When a defect pair of Al on the Ge site and Si on the Ge site (AlGe–SiGe) in rutile germanium dioxide (charge 0, spin 1/2, about Cs symmetry, nucleus: Ge with 6 O at 1.83 to 2.02 Å, 2.02 Å from the atom with the most spin) is calculated with hybrid DFT (HSE06) (remark: the isotropic part lacks core polarization), the a_iso(⁷³Ge) is 5.98 MHz and the ⁷³Ge axial hyperfine parameter b (defined by A∥ = a + 2b) is 0.27 MHz.

We ran hybrid DFT (HSE06) on Co on Ge's site in diamond-cubic Ge (Fd-3m) (at the measured lattice, charge 0, spin 1/2, about C3v symmetry, nucleus: Ge with 4 Ge at 2.44 to 2.46 Å, 3.99 Å from the atom with the most spin, mean of 3 alike) (remark: may be spin-contaminated; the isotropic part lacks core polarization) and found that its a_iso(⁷³Ge) is -8.75 MHz and its ⁷³Ge axial hyperfine parameter b (defined by A∥ = a + 2b) is 0.30 MHz.